Computed values

| Compound | System | Functional | Remark | Electrostatic potential step with 3×10¹³ electrons per cm² [mV] |
|---|---|---|---|---|
| a 4-layer stack of MoS2 in AbA BcB AbA BcB stacking | sites lettered from the bottom, anions in capitals, doped by two symmetric gates, carriers at 300 K, atoms held fixed, steps are vacuum above minus below, each extrapolated to the plane midway between the outermost atoms | rev-vdW-DF2 with spin-orbit coupling | the same calculation in r2SCAN+rVV10 missed its lab check | -32.4 |
| a bilayer of α-In2Se3-type In2S3 (fourfold side down) on α-In2Se3-type In2S3 (fourfold side up) in AcBbA BcCaB stacking | sites lettered from the bottom, anions in capitals, doped by two symmetric gates, carriers at 300 K, atoms held fixed, steps are vacuum above minus below, each extrapolated to the plane midway between the outermost atoms | DFT (LDA) | the same calculation in r2SCAN+rVV10 missed its lab check | -3.5 |
| 4-layer MoSe2 with AbA BcB CaC AbA stacking | stacking listed bottom to top, anions in uppercase, symmetric dual-gate doping, electronic temperature 300 K, fixed atomic positions, step = top minus bottom vacuum potential, both extrapolated to the midplane between the outermost atoms | r2SCAN+rVV10 | this method missed its lab check | -21.6 |
| 4-layer stack of InSe in AbbA BccB AbbA BccB stacking | stacking listed bottom to top, anions in uppercase, symmetric dual-gate doping, electronic temperature 300 K, fixed atomic positions, step = top minus bottom vacuum potential, both extrapolated to the midplane between the outermost atoms | r2SCAN+rVV10 | this method missed its lab check | -6.7 |
| MoS2 monolayer covered by a parallel-oriented WS2 monolayer in AbA BcB registry | sites lettered from the bottom, anions in capitals, strained to a common lattice, doped by two symmetric gates, carriers at 300 K, atoms held fixed, steps are vacuum above minus below, each extrapolated to the plane midway between the outermost atoms | rev-vdW-DF2 with spin-orbit coupling | the same calculation in r2SCAN+rVV10 missed its lab check | 107.1 |
| 3-layer stack of H-MoTe2 in AbA BcB CaC stacking | stacking listed bottom to top, anions in uppercase, symmetric dual-gate doping, electronic temperature 300 K, fixed atomic positions, step = top minus bottom vacuum potential, both extrapolated to the midplane between the outermost atoms | r2SCAN+rVV10 | this method missed its lab check | -24.8 |
| a parallel bilayer of GaSe in AbbA BccB stacking | sites lettered from the bottom, anions in capitals, doped by two symmetric gates, carriers at 300 K, atoms held fixed, steps are vacuum above minus below, each extrapolated to the plane midway between the outermost atoms | rev-vdW-DF2 with spin-orbit coupling | the same calculation in r2SCAN+rVV10 missed its lab check | -19.0 |
| 180°-twisted MoSe2-on-WSe2 bilayer with eclipsed cations and staggered anions (AbA CbC) | sites lettered from the bottom, anions in capitals, strained to a common lattice, doped by two symmetric gates, carriers at 300 K, atoms held fixed, steps are vacuum above minus below, each extrapolated to the plane midway between the outermost atoms | DFT (LDA) | the same calculation in r2SCAN+rVV10 missed its lab check | -121.5 |